Computed values

Calculations on a (110) slab of TaPd<sub>5</sub>Zn<sub>4</sub> (P4/mmm, No. 123) (slab thickness = 6.0 Å) with PET-MAD-S 1.6 (machine-learned potential) yield a surface energy of 1.61 J/m2.
Calculations on a (0001) slab of In<sub>2</sub>Se (P-3m1, No. 164) (slab thickness = 11.1 Å) with DFT-r2SCAN yield a surface energy of 0.26 J/m2.
Calculations on a (100) slab of stannite Cu<sub>2</sub>CdSiTe<sub>4</sub> (slab thickness = 12.2 Å) with DFT-r2SCAN (remark: doubtful: it includes the strain energy of another functional's geometry) yield a surface energy of 0.65 J/m2.
With DFT (LDA), we obtain for a (010) slab of CoMnS<sub>3</sub> (P2<sub>1</sub>/m, No. 11) (slab thickness = 11.4 Å) (remark: doubtful: it includes the strain energy of another functional's geometry) a surface energy of 1.02 J/m2.
With MS0, we obtain for a (100) slab of HfNb<sub>2</sub>Si<sub>2</sub> (P4/mbm, No. 127) (slab thickness = 13.6 Å) (remark: doubtful: it includes the strain energy of another functional's geometry) a surface energy of 2.70 J/m2.
With HISS, we obtain for a (001) slab of Fe<sub>4</sub>Pd<sub>4</sub>Ni (I4/mmm, No. 139) (slab thickness = 3.6 Å) (remark: doubtful: it includes the strain energy of another functional's geometry) a surface energy of 1.44 J/m2.
Calculations on the (11-20) surface of Au2SnSb2 (R-3m) (8.2 Å film) with PET-OMat-S (machine-learned potential) yield a surface energy of 0.46 J/m2.
With PET-MAD-S 1.6 (machine-learned potential), we obtain for a (100) slab of Li<sub>2</sub>InSbSe<sub>4</sub> (I-4m2, No. 119) (slab thickness = 5.6 Å) a surface energy of 0.15 J/m2.